Relaxed structures from a DFT study of an O vacancy near the interface of SiO2 on 4H-SiC(11-20)

They can include metastable forms and reference structures, such as a clean host or a free molecule. Learned potentials proposed many of the starting structures, and made any amorphous part.

A reaction's end (C80H6O56Si106), relaxed in r2SCAN:
248
Lattice="10.6618 0 0 0 10.0772 0 0.455 0.5969 26.1351" pbc="T T T"
C 8.093 2.124 0.518
Si 2.804 0.165 0.609
C 2.827 2.088 0.551
C 6.414 9.527 0.635
Si 8.113 0.222 0.716
Si 1.014 2.637 0.732
Si 4.558 5.201 0.717
C 4.546 7.089 0.661
C 10.042 7.234 0.716
Si 6.338 7.63 0.658
C 1.084 9.525 0.749
Si 6.321 2.732 0.768
C 0.926 4.536 0.757
C 6.323 4.604 0.812
Si 9.914 5.361 0.772
Si 1.169 7.679 0.872
Si 9.016 2.739 2.129
Si 0.123 0.18 2.219
Si 5.443 0.155 2.172
C 0.118 2.065 2.24
Si 3.689 2.676 2.171
C 3.675 4.559 2.235
C 7.264 7.115 2.216
Si 3.71 7.722 2.247
Si 9.041 7.779 2.222
C 3.667 9.626 2.191
C 9.011 9.667 2.228
C 5.454 2.045 2.256
C 9.021 4.63 2.26
Si 1.901 5.168 2.277
Si 7.241 5.231 2.304
C 1.972 7.04 2.361
Si 2.793 0.175 3.745
C 2.787 2.067 3.731
C 8.129 2.096 3.718
C 6.351 9.623 3.731
Si 8.123 0.202 3.759
Si 1.005 2.687 3.784
Si 6.344 2.689 3.782
C 1.008 4.569 3.81
C 6.341 4.58 3.81
Si 4.568 5.206 3.779
Si 9.901 5.22 3.802
C 4.602 7.107 3.773
C 9.907 7.123 3.776
Si 1.028 7.726 3.818
Si 6.372 7.738 3.763
C 1.02 9.617 3.762
Si 0.126 0.174 5.31
Si 5.457 0.173 5.29
C 0.122 2.066 5.322
C 5.457 2.067 5.317
Si 3.676 2.689 5.29
Si 9.01 2.7 5.294
C 3.678 4.58 5.316
C 9.01 4.587 5.33
Si 1.903 5.209 5.336
Si 7.233 5.214 5.336
C 1.912 7.105 5.346
C 7.244 7.111 5.309
Si 3.691 7.731 5.308
Si 9.016 7.74 5.314
C 3.68 9.62 5.293
C 9.006 9.632 5.303
Si 2.79 0.173 6.84
Si 8.12 0.179 6.847
C 2.788 2.068 6.836
C 8.12 2.073 6.844
C 4.575 7.106 6.844
Si 6.35 7.733 6.845
C 6.343 9.622 6.837
Si 1.009 2.692 6.867
Si 6.341 2.692 6.86
C 1.014 4.58 6.873
C 6.344 4.582 6.868
Si 4.569 5.211 6.856
Si 9.9 5.215 6.865
C 9.904 7.112 6.855
Si 1.019 7.733 6.871
C 1.012 9.622 6.856
C 5.451 2.069 8.402
C 10.781 2.071 8.417
Si 3.672 2.69 8.383
Si 9.004 2.695 8.399
C 3.68 4.579 8.395
C 9.012 4.584 8.399
Si 1.904 5.211 8.41
Si 7.235 5.213 8.401
C 1.908 7.109 8.404
C 7.24 7.109 8.383
Si 3.684 7.73 8.38
Si 9.015 7.735 8.392
C 3.675 9.619 8.383
C 9.005 9.625 8.39
Si 5.452 10.251 8.385
Si 10.782 10.254 8.402
C 2.779 2.063 9.916
C 8.113 2.071 9.947
C 6.349 4.58 9.941
Si 4.572 5.207 9.934
Si 9.905 5.213 9.934
C 4.579 7.102 9.905
C 9.911 7.109 9.928
Si 1.02 7.735 9.941
Si 6.355 7.732 9.919
C 1.002 9.628 9.948
C 6.336 9.622 9.928
Si 2.781 10.247 9.927
Si 8.114 10.253 9.933
Si 1.003 2.694 9.97
Si 6.335 2.692 9.951
C 1.018 4.581 9.953
C 7.269 7.108 11.445
Si 3.692 7.717 11.435
C 5.437 2.071 11.499
C 10.764 2.086 11.545
Si 3.656 2.683 11.453
Si 8.994 2.696 11.497
C 3.684 4.565 11.471
C 9.023 4.583 11.471
Si 1.916 5.212 11.491
Si 7.246 5.211 11.473
C 1.916 7.109 11.471
Si 9.039 7.74 11.469
C 3.667 9.608 11.467
C 8.996 9.628 11.473
Si 5.434 10.256 11.469
Si 10.772 10.264 11.5
C 2.72 2.038 12.937
C 4.64 7.038 12.902
C 8.086 2.056 13.049
C 6.368 4.573 13.028
Si 4.587 5.161 13.014
Si 9.935 5.231 12.989
C 9.94 7.117 13.014
Si 1.058 7.749 13.025
Si 6.374 7.743 12.955
C 0.984 9.629 13.044
C 6.298 9.634 13.002
Si 2.753 10.236 13.006
Si 8.078 10.236 13.012
Si 1.001 2.727 13.114
Si 6.326 2.69 13.061
C 1.067 4.623 13.065
Si 3.844 7.68 14.396
Si 3.557 2.595 14.459
Si 8.962 2.733 14.535
C 9.023 4.614 14.504
Si 7.277 5.303 14.502
C 2.064 7.204 14.535
C 7.252 7.162 14.497
Si 9.008 7.711 14.536
C 3.712 9.521 14.49
C 8.979 9.565 14.494
C 5.344 2.039 14.586
C 3.712 4.5 14.601
Si 1.979 5.328 14.609
Si 5.438 10.219 14.596
Si 10.691 10.218 14.57
C 10.706 2.039 14.69
H 8.474 9.93 15.396
H 2.852 2.089 15.654
O 4.739 7.251 15.731
O 0.937 5.055 15.827
O 3.045 9.477 15.813
O 5.452 2.695 15.901
O 6.424 5.007 15.862
Si 9.996 5.335 15.929
O 9.696 6.946 15.859
O 0.549 9.434 15.912
O 6.185 9.452 15.851
Si 4.976 4.291 15.998
Si 6.276 7.802 15.962
Si 1.786 8.385 15.974
O 0.302 2.423 16.122
O 8.431 2.372 16.071
Si 9.646 2.849 17.106
O 9.572 4.504 17.26
O 1.725 7.541 17.342
O 4.356 4.632 17.436
O 6.917 7.421 17.402
H 1.752 3.575 18.239
H 1.441 4.249 18.242
Si 1.83 7.743 18.94
Si 7.201 8.042 18.877
O 8.683 8.699 18.886
Si 4.609 4.272 18.982
O 5.954 9.046 19.142
O 3.401 8.043 19.182
O 4.043 2.807 19.279
O 6.181 4.319 19.307
O 0.714 8.838 19.335
Si 9.422 2.296 19.419
O 9.839 0.78 19.671
O 3.854 10.427 19.704
Si 9.896 9.273 19.808
O 7.892 2.499 19.918
O 3.865 5.315 19.939
O 1.514 6.444 19.858
Si 4.509 8.993 19.864
O 7.178 6.996 20.094
O 1.773 1.903 20.234
Si 3.372 1.741 20.263
O 10.283 3.235 20.436
Si 6.985 3.667 20.553
Si 2.563 5.659 20.82
Si 1.01 2.953 21.202
O 7.822 4.825 21.299
O 1.821 4.343 21.364
O 4.696 8.564 21.408
O 9.711 8.876 21.358
Si 7.27 6.317 21.556
O 5.96 3.124 21.657
O 3.731 1.884 21.827
O 3.124 6.536 22.068
O 5.798 6.337 22.252
Si 4.511 7.315 22.415
O 8.315 7.042 22.549
O 0.911 2.319 22.704
Si 5.055 2.253 22.652
Si 9.021 8.478 22.753
O 5.846 0.919 23.04
O 7.906 9.55 23.191
O 8.051 2.028 23.931
O 4.456 7.886 23.922
O 10.16 8.367 23.908
Si 7.151 0.671 23.956
O 4.626 3.042 23.985
O 10.022 3.784 24.037
Si 0.838 3.128 24.109
O 2.231 3.982 24.279
O 7.582 4.576 24.423
Si 8.629 3.31 24.738
Si 3.648 3.688 25.085
Si 3.969 8.352 25.377
Si 10.303 9.002 25.383
O 6.452 10.504 25.422
O 4.281 5.128 25.533
Si 7.755 5.798 25.505
O 7.437 7.421 25.452
O 0.97 9.971 25.522
O 3.869 9.991 25.471
O 9.142 10.127 25.526
O 0.756 2.457 25.594
H 6.003 2.898 25.74
O 9.365 5.656 25.676
O 2.475 7.75 25.69
H 1.909 5.537 26.025

A reaction's end (C80H6O56Si106), relaxed in r2SCAN:
248
Lattice="10.6618 0 0 0 10.0772 0 0.455 0.5969 26.1351" pbc="T T T"
C 8.091 2.125 0.518
Si 2.802 0.166 0.61
C 2.823 2.09 0.552
C 6.412 9.528 0.638
Si 8.112 0.223 0.718
Si 1.01 2.638 0.731
Si 4.556 5.202 0.717
C 4.545 7.09 0.663
C 10.041 7.235 0.717
Si 6.336 7.632 0.659
Si 6.319 2.734 0.768
C 0.924 4.537 0.758
C 6.322 4.606 0.814
Si 9.913 5.363 0.772
C 1.083 9.526 0.751
Si 1.168 7.68 0.874
Si 9.014 2.74 2.129
Si 0.121 0.181 2.22
Si 5.442 0.156 2.174
C 0.116 2.065 2.24
Si 3.687 2.677 2.171
C 3.674 4.56 2.236
C 7.264 7.116 2.217
Si 3.709 7.723 2.248
Si 9.04 7.78 2.222
C 3.666 9.627 2.192
C 9.01 9.668 2.229
C 5.452 2.045 2.256
C 9.02 4.631 2.261
Si 1.9 5.169 2.277
Si 7.24 5.232 2.304
C 1.971 7.041 2.362
Si 2.793 0.175 3.746
C 2.786 2.067 3.732
C 8.128 2.096 3.718
C 6.35 9.623 3.732
Si 8.122 0.202 3.76
Si 1.004 2.688 3.784
Si 6.343 2.69 3.782
C 1.007 4.569 3.811
C 6.34 4.58 3.811
Si 4.567 5.206 3.779
Si 9.901 5.221 3.802
C 4.602 7.107 3.773
C 9.906 7.123 3.777
Si 1.027 7.727 3.818
Si 6.371 7.739 3.763
C 1.02 9.617 3.763
Si 0.126 0.175 5.311
Si 5.457 0.173 5.29
C 0.122 2.066 5.322
C 5.456 2.067 5.317
Si 3.676 2.689 5.29
Si 9.009 2.7 5.294
C 3.678 4.58 5.316
C 9.01 4.587 5.33
Si 1.903 5.209 5.336
Si 7.233 5.214 5.336
C 1.912 7.105 5.346
C 7.244 7.111 5.309
Si 3.69 7.731 5.309
Si 9.015 7.74 5.314
C 3.68 9.62 5.293
C 9.006 9.632 5.303
Si 2.791 0.173 6.84
Si 8.121 0.178 6.847
C 2.788 2.068 6.836
C 8.12 2.073 6.844
C 4.575 7.106 6.843
Si 6.351 7.733 6.845
C 6.343 9.622 6.837
Si 1.009 2.692 6.867
Si 6.341 2.692 6.86
C 1.014 4.58 6.873
C 6.345 4.581 6.868
Si 4.569 5.211 6.856
Si 9.901 5.215 6.865
C 9.904 7.112 6.854
Si 1.02 7.733 6.871
C 1.012 9.622 6.856
C 5.452 2.068 8.401
C 10.782 2.071 8.417
Si 3.673 2.689 8.383
Si 9.005 2.695 8.399
C 3.681 4.578 8.395
C 9.013 4.583 8.399
Si 1.905 5.211 8.41
Si 7.237 5.213 8.401
C 1.909 7.108 8.404
C 7.241 7.108 8.382
Si 3.686 7.729 8.38
Si 9.016 7.734 8.392
C 3.676 9.618 8.383
C 9.006 9.624 8.39
Si 5.453 10.25 8.385
Si 10.783 10.254 8.402
C 2.78 2.062 9.916
C 8.114 2.07 9.946
Si 6.336 2.69 9.95
C 6.351 4.579 9.94
Si 4.574 5.206 9.933
Si 9.907 5.212 9.934
C 4.581 7.101 9.904
C 9.912 7.108 9.927
Si 1.022 7.734 9.94
Si 6.357 7.731 9.917
C 1.003 9.627 9.948
C 6.338 9.621 9.927
Si 2.783 10.246 9.927
Si 8.116 10.252 9.932
Si 1.005 2.693 9.971
C 1.02 4.58 9.953
C 7.271 7.107 11.443
Si 3.694 7.716 11.434
C 5.439 2.069 11.497
C 10.766 2.084 11.546
Si 3.658 2.682 11.452
Si 8.996 2.695 11.496
C 3.686 4.564 11.47
C 9.026 4.582 11.471
Si 1.918 5.211 11.491
Si 7.248 5.209 11.472
C 1.918 7.108 11.47
Si 9.041 7.738 11.468
C 3.669 9.607 11.466
C 8.998 9.627 11.472
Si 5.436 10.254 11.468
Si 10.774 10.263 11.5
C 2.722 2.036 12.937
C 4.643 7.037 12.9
C 8.089 2.054 13.047
C 6.371 4.57 13.027
Si 4.591 5.16 13.012
Si 9.939 5.23 12.989
C 9.944 7.115 13.012
Si 1.061 7.748 13.024
Si 6.378 7.741 12.953
C 0.986 9.627 13.044
C 6.301 9.632 12.999
Si 2.755 10.234 13.005
Si 8.081 10.234 13.012
Si 1.004 2.725 13.115
Si 6.329 2.688 13.057
C 1.07 4.621 13.066
Si 3.846 7.676 14.395
Si 3.56 2.594 14.458
Si 8.966 2.732 14.531
C 9.03 4.613 14.505
Si 7.284 5.3 14.5
C 2.066 7.202 14.534
C 7.257 7.158 14.493
Si 9.014 7.708 14.536
C 3.714 9.518 14.489
C 8.982 9.562 14.494
C 5.346 2.037 14.579
C 3.716 4.5 14.598
Si 1.982 5.325 14.611
Si 5.441 10.215 14.594
Si 10.694 10.216 14.571
C 10.708 2.037 14.694
H 8.476 9.926 15.397
H 2.858 2.089 15.654
O 4.742 7.245 15.728
O 0.95 5.044 15.836
O 6.188 9.442 15.843
O 3.049 9.474 15.813
O 5.457 2.704 15.887
O 6.43 5.009 15.86
Si 10.008 5.33 15.933
O 9.706 6.941 15.857
O 0.552 9.432 15.912
Si 4.98 4.298 15.993
Si 6.281 7.793 15.958
Si 1.79 8.383 15.974
O 0.296 2.417 16.13
O 8.426 2.376 16.065
Si 9.636 2.845 17.107
O 9.58 4.499 17.264
O 1.727 7.537 17.339
O 4.368 4.636 17.435
O 6.927 7.407 17.393
H 6.494 1.547 17.642
H 6.464 1.143 18.262
Si 1.817 7.732 18.938
Si 7.206 8.017 18.874
O 8.67 8.711 18.885
Si 4.624 4.286 18.983
O 3.372 8.077 19.196
O 5.946 8.993 19.153
O 3.982 2.86 19.294
O 6.199 4.278 19.304
O 0.692 8.811 19.337
Si 9.431 2.298 19.426
O 9.855 0.782 19.665
O 3.926 10.464 19.676
O 1.528 6.418 19.844
Si 9.884 9.275 19.808
O 3.917 5.37 19.929
Si 4.503 9 19.869
O 7.927 2.491 19.995
O 7.211 6.964 20.084
O 1.769 1.859 20.236
Si 3.372 1.743 20.258
O 10.323 3.255 20.401
Si 6.988 3.656 20.577
Si 2.594 5.657 20.805
Si 1.034 2.944 21.187
O 1.888 4.311 21.325
O 7.812 4.817 21.33
O 4.67 8.585 21.419
O 9.695 8.888 21.36
Si 7.274 6.316 21.562
O 5.937 3.124 21.66
O 3.722 1.865 21.828
O 3.123 6.534 22.067
O 5.798 6.36 22.244
Si 4.504 7.325 22.416
O 8.317 7.043 22.554
Si 5.041 2.244 22.655
O 0.91 2.334 22.696
Si 9.016 8.482 22.758
O 5.841 0.916 23.043
O 7.899 9.548 23.2
O 8.046 2.03 23.932
O 4.452 7.886 23.926
O 10.16 8.373 23.908
Si 7.146 0.673 23.96
O 4.613 3.034 23.988
O 10.017 3.786 24.036
Si 0.835 3.135 24.106
O 2.225 3.991 24.279
O 7.578 4.577 24.426
Si 8.625 3.312 24.738
Si 3.642 3.691 25.086
Si 3.966 8.354 25.38
Si 10.302 9.004 25.383
O 6.449 10.508 25.427
O 4.281 5.128 25.533
Si 7.754 5.8 25.507
O 7.435 7.423 25.454
O 0.969 9.973 25.523
O 3.867 9.993 25.473
O 9.141 10.13 25.528
O 0.755 2.461 25.59
H 6 2.901 25.74
O 9.364 5.658 25.676
O 2.472 7.751 25.692
H 1.907 5.539 26.026

A reaction's end (C80H6O56Si106), relaxed in r2SCAN:
248
Lattice="10.6618 0 0 0 10.0772 0 0.455 0.5969 26.1351" pbc="T T T"
C 8.082 2.136 0.53
Si 2.784 0.179 0.633
C 2.778 2.101 0.628
C 4.534 7.093 0.649
C 6.4 9.54 0.617
Si 8.103 0.233 0.714
Si 4.555 5.202 0.715
C 10.032 7.243 0.725
Si 6.327 7.643 0.651
Si 0.983 2.652 0.787
Si 6.309 2.745 0.772
C 0.913 4.55 0.786
C 6.32 4.616 0.82
Si 9.905 5.374 0.785
C 1.068 9.533 0.761
Si 1.155 7.688 0.888
Si 9.001 2.747 2.144
Si 0.111 0.186 2.228
Si 5.437 0.165 2.167
Si 3.678 2.686 2.2
C 3.673 4.569 2.24
C 7.259 7.125 2.211
Si 3.709 7.727 2.246
Si 9.034 7.788 2.225
C 3.665 9.631 2.198
C 9 9.674 2.228
C 0.094 2.069 2.275
C 5.445 2.053 2.26
C 9.015 4.638 2.269
Si 1.9 5.179 2.289
Si 7.238 5.241 2.308
C 1.972 7.048 2.366
C 8.123 2.1 3.726
C 6.352 9.627 3.725
Si 2.796 0.178 3.751
Si 8.122 0.206 3.761
C 2.786 2.07 3.751
Si 1.005 2.691 3.798
Si 6.343 2.693 3.785
C 1.012 4.573 3.818
C 6.344 4.584 3.813
Si 4.574 5.211 3.78
Si 9.906 5.225 3.805
C 4.608 7.11 3.767
C 9.911 7.127 3.774
Si 1.032 7.731 3.82
Si 6.375 7.744 3.759
C 1.023 9.62 3.762
Si 0.135 0.175 5.308
Si 5.466 0.174 5.287
C 0.128 2.065 5.327
C 5.464 2.067 5.318
Si 3.686 2.69 5.297
Si 9.017 2.7 5.295
C 3.69 4.58 5.316
C 9.021 4.587 5.331
Si 1.916 5.21 5.336
Si 7.245 5.215 5.333
C 1.925 7.105 5.34
C 7.256 7.111 5.301
Si 3.703 7.731 5.304
Si 9.027 7.741 5.312
C 3.691 9.619 5.29
C 9.016 9.632 5.298
Si 2.808 0.17 6.837
Si 8.137 0.175 6.842
C 2.804 2.064 6.837
C 8.135 2.069 6.842
C 4.596 7.103 6.834
C 9.924 7.109 6.847
Si 6.37 7.73 6.838
C 1.031 9.617 6.844
C 6.361 9.618 6.829
Si 1.027 2.689 6.859
Si 6.359 2.689 6.856
C 1.033 4.577 6.869
C 6.364 4.578 6.865
Si 4.59 5.208 6.851
Si 9.921 5.212 6.861
Si 1.039 7.729 6.864
C 5.477 2.061 8.395
C 10.805 2.063 8.396
Si 3.7 2.683 8.375
Si 9.03 2.688 8.39
C 3.708 4.572 8.389
C 9.039 4.576 8.395
Si 1.933 5.205 8.399
Si 7.264 5.207 8.395
C 1.937 7.1 8.389
C 7.267 7.101 8.372
Si 3.712 7.722 8.37
Si 9.041 7.728 8.385
C 3.702 9.611 8.372
C 9.03 9.617 8.379
Si 0.146 10.247 8.386
Si 5.478 10.244 8.377
C 2.814 2.052 9.903
C 8.145 2.059 9.935
Si 1.038 2.683 9.933
Si 6.371 2.681 9.939
C 1.054 4.57 9.938
C 6.385 4.57 9.935
Si 4.61 5.198 9.925
Si 9.941 5.202 9.927
C 4.615 7.091 9.89
C 9.944 7.098 9.918
Si 1.055 7.722 9.924
Si 6.389 7.721 9.909
C 1.037 9.613 9.921
C 6.369 9.61 9.914
Si 2.815 10.236 9.914
Si 8.146 10.241 9.921
Si 3.708 2.67 11.432
C 1.957 7.092 11.447
C 7.308 7.093 11.434
Si 3.732 7.702 11.42
C 3.708 9.592 11.45
C 5.484 2.056 11.483
C 10.805 2.067 11.479
Si 9.036 2.68 11.478
C 3.73 4.552 11.463
C 9.065 4.567 11.466
Si 1.961 5.201 11.471
Si 7.288 5.196 11.466
Si 9.077 7.723 11.461
C 9.034 9.612 11.455
Si 5.473 10.241 11.454
Si 10.811 10.247 11.461
C 2.781 2.023 12.908
C 4.682 7.022 12.888
Si 6.416 7.724 12.946
C 8.131 2.034 13.035
Si 1.064 2.709 13.003
Si 6.376 2.673 13.043
C 1.12 4.606 13.043
C 6.42 4.556 13.024
Si 4.638 5.144 13.01
Si 9.985 5.21 12.986
C 9.982 7.095 13.008
Si 1.102 7.728 12.998
C 1.033 9.601 12.989
C 6.338 9.615 12.985
Si 2.797 10.221 12.983
Si 8.117 10.214 12.994
Si 3.611 2.576 14.44
Si 3.883 7.672 14.378
C 10.803 2.026 14.496
Si 9.053 2.699 14.496
C 9.082 4.585 14.515
Si 7.333 5.281 14.503
C 7.295 7.142 14.492
C 2.108 7.201 14.509
Si 9.054 7.687 14.537
C 3.753 9.512 14.476
C 9.027 9.543 14.469
Si 10.74 10.206 14.485
C 5.402 2.022 14.561
C 3.772 4.479 14.604
Si 2.043 5.316 14.587
Si 5.482 10.204 14.576
H 8.547 9.929 15.376
H 2.958 2.038 15.644
O 4.773 7.234 15.712
O 0.583 2.491 15.814
O 1.027 5.101 15.827
O 6.225 9.436 15.832
O 0.607 9.475 15.85
O 3.102 9.453 15.808
O 5.553 2.672 15.871
O 6.485 4.995 15.868
Si 10.077 5.304 15.94
O 9.721 6.909 15.873
Si 1.815 8.393 15.946
Si 5.048 4.256 16.007
Si 6.307 7.786 15.95
O 8.718 2.257 16.073
Si 10.042 2.759 16.938
O 9.797 4.367 17.249
O 1.662 7.583 17.325
O 6.906 7.413 17.409
O 4.467 4.567 17.469
H 10.531 2.01 18.079
H 8.585 2.871 18.736
Si 1.725 7.795 18.923
Si 7.141 8.041 18.887
O 8.603 8.738 18.912
Si 4.555 4.231 19.038
O 5.869 9.014 19.149
O 3.293 8.082 19.18
O 3.766 2.877 19.323
O 0.614 8.921 19.296
O 6.093 4.061 19.502
O 3.778 10.477 19.579
O 1.427 6.479 19.829
Si 4.406 9.037 19.834
O 9.589 0.815 19.875
O 3.826 5.383 19.89
Si 9.803 9.306 19.852
Si 8.991 2.288 20.014
O 7.155 6.971 20.089
Si 3.211 1.711 20.258
O 1.604 1.86 20.293
O 10.098 3.211 20.755
Si 2.499 5.685 20.768
O 7.606 2.298 20.856
Si 6.718 3.645 20.944
Si 0.932 2.951 21.286
O 1.773 4.339 21.286
O 4.538 8.667 21.4
O 9.715 8.788 21.373
O 7.649 4.847 21.455
Si 7.178 6.377 21.59
O 3.637 1.717 21.814
O 5.53 3.425 21.99
O 3.028 6.571 22.027
O 5.693 6.458 22.226
Si 4.386 7.395 22.388
O 8.226 7.078 22.592
Si 4.847 2.185 22.752
O 0.975 2.338 22.796
Si 8.995 8.482 22.775
O 5.85 0.963 22.986
O 7.916 9.605 23.167
Si 7.132 0.707 23.933
O 8.035 2.056 23.947
O 4.359 7.937 23.903
O 10.134 8.361 23.927
O 10.005 3.799 24.056
O 4.356 2.725 24.17
Si 0.824 3.167 24.173
O 2.178 4.073 24.359
O 7.566 4.592 24.439
Si 8.613 3.329 24.758
Si 3.565 3.675 25.176
O 7.429 7.435 25.45
Si 3.937 8.375 25.383
Si 10.294 9.011 25.393
O 6.438 10.508 25.397
O 4.309 5.086 25.529
Si 7.749 5.814 25.514
O 0.961 9.981 25.531
O 3.848 10.012 25.493
O 9.139 10.141 25.528
O 0.734 2.478 25.642
H 5.995 2.916 25.738
O 9.359 5.669 25.686
O 2.452 7.758 25.706
H 1.892 5.54 26.048

A reaction's end (C80H6O56Si106), relaxed in r2SCAN:
248
Lattice="10.6618 0 0 0 10.0772 0 0.455 0.5969 26.1351" pbc="T T T"
C 8.091 2.125 0.518
Si 2.802 0.166 0.61
C 2.823 2.09 0.552
C 6.412 9.528 0.638
Si 8.112 0.223 0.718
Si 1.01 2.638 0.731
Si 4.556 5.202 0.717
C 4.545 7.09 0.662
C 10.041 7.235 0.716
Si 6.336 7.631 0.659
Si 6.319 2.734 0.768
C 0.924 4.537 0.758
C 6.322 4.605 0.813
Si 9.913 5.363 0.772
C 1.082 9.526 0.75
Si 1.168 7.68 0.874
Si 9.014 2.739 2.129
Si 0.121 0.181 2.22
Si 5.442 0.156 2.174
C 0.116 2.065 2.24
Si 3.687 2.677 2.171
C 3.674 4.56 2.235
C 7.263 7.115 2.216
Si 3.709 7.723 2.248
Si 9.04 7.78 2.222
C 3.666 9.627 2.192
C 9.01 9.667 2.229
C 5.452 2.045 2.256
C 9.02 4.631 2.26
Si 1.9 5.169 2.277
Si 7.24 5.232 2.304
C 1.971 7.041 2.361
Si 2.793 0.175 3.746
C 2.786 2.067 3.732
C 8.128 2.097 3.718
C 6.35 9.623 3.732
Si 8.122 0.202 3.76
Si 1.004 2.688 3.784
Si 6.343 2.69 3.782
C 1.007 4.569 3.811
C 6.34 4.58 3.811
Si 4.567 5.206 3.779
Si 9.901 5.221 3.802
C 4.601 7.107 3.773
C 9.906 7.123 3.776
Si 1.027 7.727 3.818
Si 6.371 7.739 3.763
C 1.02 9.617 3.763
Si 0.126 0.175 5.311
Si 5.457 0.173 5.29
C 0.122 2.066 5.322
C 5.456 2.067 5.316
Si 3.676 2.689 5.29
Si 9.009 2.7 5.294
C 3.678 4.58 5.316
C 9.01 4.587 5.33
Si 1.903 5.209 5.336
Si 7.233 5.214 5.336
C 1.912 7.106 5.346
C 7.244 7.111 5.309
Si 3.69 7.731 5.309
Si 9.016 7.74 5.314
C 3.68 9.62 5.293
C 9.006 9.632 5.303
Si 2.791 0.173 6.84
Si 8.121 0.178 6.847
C 2.788 2.068 6.836
C 8.12 2.073 6.844
C 4.575 7.106 6.843
Si 6.351 7.733 6.845
C 6.343 9.622 6.837
Si 1.009 2.692 6.867
Si 6.341 2.692 6.86
C 1.014 4.58 6.873
C 6.345 4.582 6.868
Si 4.569 5.211 6.856
Si 9.901 5.215 6.865
C 9.904 7.112 6.854
Si 1.02 7.733 6.871
C 1.012 9.622 6.856
C 5.452 2.068 8.401
C 10.782 2.071 8.417
Si 3.672 2.689 8.383
Si 9.005 2.695 8.399
C 3.681 4.578 8.395
C 9.013 4.583 8.399
Si 1.905 5.211 8.41
Si 7.237 5.213 8.401
C 1.909 7.108 8.404
C 7.241 7.108 8.382
Si 3.685 7.729 8.38
Si 9.016 7.734 8.392
C 3.676 9.618 8.383
C 9.005 9.624 8.39
Si 5.453 10.25 8.385
Si 10.783 10.254 8.402
C 2.78 2.062 9.916
C 8.114 2.07 9.946
Si 6.336 2.691 9.95
C 6.351 4.579 9.941
Si 4.574 5.207 9.933
Si 9.906 5.212 9.934
C 4.581 7.101 9.904
C 9.912 7.109 9.927
Si 1.022 7.734 9.941
Si 6.357 7.731 9.918
C 1.003 9.627 9.948
C 6.338 9.621 9.927
Si 2.783 10.246 9.927
Si 8.116 10.252 9.933
Si 1.005 2.693 9.971
C 1.02 4.58 9.953
C 7.271 7.107 11.443
Si 3.694 7.716 11.434
C 5.439 2.069 11.497
C 10.766 2.084 11.546
Si 3.658 2.682 11.453
Si 8.996 2.695 11.496
C 3.686 4.564 11.471
C 9.026 4.582 11.471
Si 1.918 5.211 11.491
Si 7.248 5.209 11.472
C 1.918 7.108 11.47
Si 9.041 7.739 11.468
C 3.669 9.607 11.467
C 8.998 9.627 11.472
Si 5.436 10.255 11.468
Si 10.773 10.263 11.5
C 2.722 2.037 12.937
C 4.643 7.037 12.9
C 8.089 2.054 13.047
C 6.371 4.57 13.027
Si 4.59 5.16 13.012
Si 9.939 5.23 12.989
C 9.943 7.115 13.012
Si 1.061 7.748 13.024
Si 6.377 7.741 12.953
C 0.986 9.628 13.044
C 6.301 9.633 13
Si 2.755 10.234 13.006
Si 8.081 10.234 13.012
Si 1.004 2.726 13.115
Si 6.329 2.688 13.057
C 1.07 4.621 13.066
Si 3.846 7.677 14.395
Si 3.559 2.594 14.458
Si 8.966 2.733 14.532
C 9.03 4.613 14.505
Si 7.284 5.301 14.5
C 2.066 7.202 14.534
C 7.257 7.158 14.493
Si 9.014 7.708 14.536
C 3.713 9.518 14.489
C 8.982 9.562 14.495
C 5.346 2.037 14.58
C 3.715 4.5 14.598
Si 1.982 5.325 14.611
Si 5.441 10.215 14.594
Si 10.694 10.217 14.572
C 10.708 2.037 14.694
H 8.476 9.926 15.397
H 2.857 2.089 15.654
O 4.742 7.245 15.728
O 0.95 5.044 15.837
O 6.187 9.442 15.844
O 3.049 9.474 15.813
O 5.457 2.704 15.887
O 6.43 5.009 15.861
Si 10.008 5.33 15.933
O 9.706 6.942 15.857
O 0.552 9.432 15.913
Si 4.979 4.298 15.993
Si 6.281 7.793 15.958
Si 1.789 8.383 15.974
O 0.296 2.418 16.129
O 8.426 2.376 16.065
Si 9.636 2.846 17.107
O 9.58 4.5 17.264
O 1.726 7.537 17.339
O 4.368 4.636 17.436
O 6.927 7.407 17.393
H 6.499 1.543 17.637
H 6.468 1.142 18.259
Si 1.82 7.732 18.938
Si 7.207 8.015 18.874
O 8.674 8.703 18.886
Si 4.625 4.285 18.983
O 3.376 8.077 19.191
O 5.95 8.994 19.155
O 3.979 2.86 19.294
O 6.2 4.273 19.302
O 0.696 8.811 19.34
Si 9.431 2.297 19.425
O 9.855 0.781 19.656
O 3.928 10.464 19.673
O 1.532 6.418 19.844
Si 9.887 9.274 19.808
O 3.922 5.369 19.93
Si 4.505 8.999 19.868
O 7.927 2.488 19.997
O 7.208 6.96 20.083
O 1.769 1.855 20.236
Si 3.372 1.741 20.257
O 10.323 3.252 20.401
Si 6.988 3.653 20.577
Si 2.597 5.655 20.805
Si 1.035 2.942 21.186
O 1.89 4.309 21.322
O 7.811 4.815 21.33
O 4.668 8.584 21.417
O 9.697 8.893 21.361
Si 7.275 6.315 21.561
O 5.935 3.122 21.659
O 3.722 1.861 21.828
O 3.125 6.532 22.068
O 5.8 6.361 22.246
Si 4.504 7.325 22.416
O 8.321 7.043 22.549
Si 5.04 2.242 22.655
O 0.911 2.334 22.696
Si 9.017 8.483 22.756
O 5.842 0.915 23.043
O 7.898 9.546 23.201
O 8.046 2.029 23.931
O 4.452 7.888 23.925
O 10.161 8.372 23.908
Si 7.146 0.672 23.96
O 4.611 3.032 23.987
O 10.017 3.785 24.036
Si 0.835 3.135 24.106
O 2.225 3.992 24.278
O 7.578 4.577 24.425
Si 8.625 3.311 24.738
Si 3.642 3.691 25.086
Si 3.966 8.354 25.38
Si 10.302 9.004 25.383
O 6.449 10.508 25.426
O 4.281 5.128 25.532
Si 7.754 5.8 25.507
O 7.435 7.422 25.453
O 0.969 9.973 25.523
O 3.866 9.993 25.473
O 9.141 10.129 25.528
O 0.755 2.461 25.589
H 6 2.902 25.74
O 9.364 5.657 25.676
O 2.472 7.752 25.692
H 1.907 5.539 26.026
